DFT results

With r²SCAN, we obtain for NaYPd6O8 (space group Pm-3, #200) an interband ε_2 at 0.5 eV of 15, an interband ε_2 at 0.75 eV of 7.1, an interband ε_2 at 1 eV of 7.0, an interband ε_2 at 1.25 eV of 14, an interband ε_2 at 1.5 eV of 11 and an interband ε_2 at 2 eV of 11. With r²SCAN, we obtain for HoBi(AsO4)2 (space group I-4m2, #119) a mean atomic volume of 13.6 Å³/atom.